PET-OMAD-S (machine-learned potential) predicts that Al₃Pt₄Ge (space group Pm) (remark: doubtful: the cell and its end members may not have kept one structure) has an energy of mixing from PtGe and PtAl in the Pnma structure of 0.152 meV/atom.